crystal, space group, case, theory, electron affinity [eV]
SrAu2SiSe4, I222, "(010) surface, 19.3 Å film", HSE06, 3.77